First-principles data

gallium monoarsenide, iridium-for-gallium substitution, charge +1, 1 unpaired electron / r2SCAN meta-GGA (remark: rough, as its electronic state depends on the k-points) / smallest eigenvalue of the on-site force-constant matrix of Ir 15.6 eV/Å² / intermediate principal value of the onsite force-constant tensor Φii of the iridium atom 16.0 eV/Å² / on-site spring constant k_max of iridium in the direction of greatest stiffness 16.0 eV/Å²